MACE-MPA-0+D3(BJ) (machine-learned potential) gives hexagonal C6N6O3 (P6_3/m, hexagonal) (P = 4 GPa) (remark: without LO-TO splitting) a maximum zone-center phonon frequency (no LO-TO splitting) of 2234 cm^-1.
PET-OMat-S (machine-learned potential) gives tetragonal Li2ScGaTe4 (I-4, tetragonal) (remark: without LO-TO splitting) a maximum zone-center phonon frequency (no LO-TO splitting) of 287 cm^-1.